| Crystal | Space group | Case | Method | Result |
|---|---|---|---|---|
| LaPt₂Al₂B | P4/mmm | - | HISS | calculated energy gap 0.00 eV |
| RbK₂H₂F | I4/mmm | - | TM | ΔH_f -1.07 eV/atom |
| LiHg₂AlSe₄ | I4̄ | +3% biaxial strain in the (110) plane, other dimensions held | PBEsol | softest optical mode frequency at q = 0 (negative if unstable) 29.77 1/cm |
| ScTeSe | Cm | - | PET-MAD-S 1.6 (machine-learned potential) | ΔH_f -1.32 eV/atom |